First-principles data

Crystal & Symmetry & System & Method & Remark & Result \\
\hline
(101) surface of α-cristobalite SiO$_2$ with a single-silanol density of 4.9 nm⁻² & - & N atom (in C10H25HfN2O; bonded to 2 C and Hf; one of 2 alike) of the adsorbed product of the step O-Hf(NEtMe)3* + tBuOH → O-Hf(NEtMe)2(OtBu)* + HNEtMe (earlier: Hf(NEtMe)4 binds at O-H and loses NEtMe as HNEtMe), surface concentration Γ = 0.61 nm⁻² & r²SCAN on r²SCAN+rVV10 geometries & the product may have lower forms & initial-state Bader charge of N (no core hole) -1.30 e; Bader charge on N in the core-hole state, including the charge of the hole -1.20 e; Bader electron gain ΔN of the adsorbate in response to core ionization (overestimates the transferred charge) 0.11; initial-state N 1s CLS range over like atoms (max − min) 0.24 eV \\
β-Si$_3$N$_4$ & P6$_3$/m, no. 176 & Sn dopant on a Si site, in the q = 0 charge state & DFT-r2SCAN & - & N Bader charge averaged over 4 atoms located 2.0 Å from the center of the defect -2.09 e; Bader charge on a single N atom at 3.0 Å from the defect centre -2.31 e; Si Bader charge averaged over 3 atoms located 3.0 Å from the center of the defect 3.09 e; Si Bader charge averaged over 3 atoms located 3.1 Å from the center of the defect 3.09 e; Si Bader charge averaged over 2 atoms located 3.2 Å from the center of the defect 3.09 e; Bader charge on a single N atom at 3.3 Å from the defect centre -2.31 e \\
hydroxylated (111)-oriented MgO slab with 13.1 bridged OH groups per nm² & - & N atom (in C6H6N; bonded to H and C, and to 3 Mg of the surface; donating 2 H bonds to O) of the adsorbed product of the step OH* + aniline → NHPh* + H2O, surface concentration Γ = 1.09 nm⁻² & r²SCAN on r²SCAN+rVV10 geometries & the product may have lower forms & initial-state Bader charge of N (no core hole) -1.51 e; Bader charge on N in the core-hole state, including the charge of the hole -1.35 e; Bader electron gain ΔN of the adsorbate in response to core ionization (overestimates the transferred charge) 0.15 \\
Ru(0001), with a quarter layer of O in hcp hollows (2×2) & - & N atom (bonded to 2 C and Si) of intact adsorbed SiMe3(NEt2), coverage 0.99 per nm² & r²SCAN on r²SCAN+rVV10 geometries & - & initial-state Bader charge of N (no core hole) -1.52 e \\
AlN(10$\bar{1}$0) with coadsorbed NH$_2$ and H, one on each first-layer Al and N atom, respectively & - & surface N atom (bonded to 3 Al, and to Hf of the adsorbate; 1.8 Å below the adsorbate-free surface's top heavy atom) beside the adsorbed product of the step N-H* + N-Hf(NH2)3* → (N)2Hf(NH2)2* + NH3 (earlier: HfCl4 binds at N-H and loses Cl as HCl, then NH3 replaces the grafted group's Cl with NH2, releasing HCl (three times)), surface concentration Γ = 1.08 nm⁻² & r²SCAN on r²SCAN+rVV10 geometries & the product may have lower forms & initial-state Bader charge of N (no core hole) -2.26 e; Bader charge on N in the core-hole state, including the charge of the hole -1.70 e \\
BN & F$\bar{4}$3m, no. 216 & C dopant on a B site, in the q = +1 charge state & DFT-r2SCAN & - & N Bader charge averaged over 4 atoms located 1.5 Å from the center of the defect -1.76 e; B Bader charge averaged over 11 atoms located 2.6 Å from the center of the defect 2.20 e \\
InGaZnO$_4$ & P2/m, no. 10 & pair made of a Ga-on-Zn antisite defect and a N dopant on an O site, Ga and Zn ordered in rows, charge 0, on the O site with 2 Ga at 1.89 to 1.90 Å and 2 Zn at 1.99 to 2.34 Å, atom: N with 3 Ga at 1.89 to 2.00 Å and 1 Zn at 1.96 Å, part of the defect & DFT-r2SCAN & - & ground-state partial charge on nitrogen from Bader analysis -1.57 e \\
amorphous Al$_2$O$_3$ with 7.2 OH groups/nm² & - & N atom (in C6H19AlN3; bonded to 2 C and Al, and to Al of the surface) of reacted Al(NMe2)3 (turned into C6H19AlN3 (with H from the slab, on Al and O)), surface concentration Γ = 0.90 nm⁻² & r²SCAN on r²SCAN+rVV10 geometries & one small patch, and a learned potential made the glass; the surface is metastable, as it has a lower form; other products may be lower & initial-state Bader charge of N (no core hole) -1.53 e; Bader charge on N in the core-hole state, including the charge of the hole -1.32 e; Bader electron gain ΔN of the adsorbate in response to core ionization (overestimates the transferred charge) 0.12 \\
GaN(0001) with 75% OH and 25% H$_2$O on the top-layer Ga sites & - & surface N atom (bonded to 4 Ga; 2.5 Å below the surface's top heavy atom; one of 12 alike) & r²SCAN on r²SCAN+rVV10 geometries & the slab has an unscreened polarization field; the surface is metastable, as it has a lower form & initial-state Bader charge of N (no core hole) -1.61 e; Bader charge on N in the core-hole state, including the charge of the hole -1.34 e; initial-state N 1s CLS range over like atoms (max − min) 0.31 eV \\
Si2N2O & Cmc21 & O on N's site next to interstitial H, charge 0, atom: N with 3 Si at 1.70 to 1.71 Å, 4.1 Å from the defect & DFT-r2SCAN & - & ground-state partial charge on nitrogen from Bader analysis -2.31 e; change in N Bader charge relative to the perfect crystal 0.00 e \\
bare TiN(100) surface & - & surface N atom (bonded to 5 Ti, and to Hf of the adsorbate; 0.3 Å above the adsorbate-free surface's top heavy atom) beside intact adsorbed HfCp(NMe2)3, surface concentration Γ = 0.86 nm⁻² & r²SCAN on r²SCAN+rVV10 geometries & - & initial-state Bader charge of N (no core hole) -1.87 e; Bader charge on N in the core-hole state, including the charge of the hole -1.55 e \\
p(2×2) asymmetric-dimer reconstruction of clean Si(100) & - & N atom (bonded to 3 H, and to Si of the surface) of intact adsorbed NH3, surface concentration Γ = 0.85 nm⁻² & r²SCAN on r²SCAN+rVV10 geometries & - & initial-state Bader charge of N (no core hole) -1.39 e; Bader charge on N in the core-hole state, including the charge of the hole -1.36 e; Bader electron gain ΔN of the adsorbate in response to core ionization (overestimates the transferred charge) 0.29 \\
HfZrO$_4$ & Pc, no. 7 & N dopant on an O site, polar orthorhombic phase, Hf and Zr in alternate (001) planes, charge +3, on the O site with 2 Zr at 2.04 to 2.16 Å and 1 Hf at 2.13 Å, atom: N with 2 O at 1.45 to 1.46 Å, 1 Zr at 2.18 Å and 2 Hf at 2.19 to 2.78 Å, part of the defect & DFT-r2SCAN & - & ground-state partial charge on nitrogen from Bader analysis -0.25 e \\
adsorbate-free CoSi$_2$(111) cut to expose an intact Si-Co-Si sandwich layer & - & N atom (bonded to N, and to Co of the surface) of intact adsorbed N2, surface concentration Γ = 0.91 nm⁻² & r²SCAN on r²SCAN+rVV10 geometries & - & initial-state Bader charge of N (no core hole) -0.54 e; Bader charge on N in the core-hole state, including the charge of the hole -0.82 e; Bader electron gain ΔN of the adsorbate in response to core ionization (overestimates the transferred charge) 0.91 \\
Ge & - & pair made of a substitutional N impurity and a substitutional Si impurity, at the measured lattice, charge -1, atom: N with 1 Si at 1.77 Å and 2 Ge at 1.97 to 1.98 Å, part of the defect & DFT-r2SCAN & - & ground-state partial charge on nitrogen from Bader analysis -1.70 e \\